- Sr2Pt4Si3 in I-4m2, -3% biaxial strain in the (100) plane, other dimensions held: r2SCAN-L reflectivity at 589 nm 47.49 %, refractive index at 589 nm 2.566, extinction coefficient k at 589 nm 2.613, refractive index at 193 nm 1.460, extinction coefficient k at 193 nm 1.571